{"formula": "bare Mo(110) versus amorphous HfO2 with 6.7 OH per nm²", "case": "initial uptake of Mo(C6H6)2 with no inhibitor, precursor at 10 Pa", "xc": "transition-state theory on optB88-vdW//r2SCAN+rVV10 (no better than guessing on published processes)", "remark": "r2SCAN+rVV10 missed its lab check on sticking probabilities; first steps on ideal surfaces, not a film's selectivity; one patch of a glass that a learned potential made; this approach missed its lab check on selectivity; uptake on HfO2 is rough; uptake on Mo(110) may be too high", "log10[uptake rate on Mo(110) / uptake rate on HfO2] at 250 °C": 8.3, "log10[uptake rate on Mo(110) / uptake rate on HfO2] at 350 °C": 7.5}